r2SCAN run on Fe3LaCaSrO9 (#156) (remark: doubtful: the cell and its end members may not have kept one structure) finished: mixing enthalpy with respect to P-3m1 Sr2LaFe3O9 and P-3m1 Ca2LaFe3O9 = 1.263 meV atom⁻¹